Computed values

NaCl-type LuN, (001)-oriented surface, 14.1 Å thick
functional: PBE
electron affinity: 3.1 eV